First-principles data

When ZrGeO4 (R-3m) (on the lattice of ZrHfO4) is calculated with DFT (PBEsol), the calculated smallest direct gap is 1.573 eV.
When BaCF (C2/m) is calculated with r²SCANh, the calculated smallest direct gap is 4.554 eV.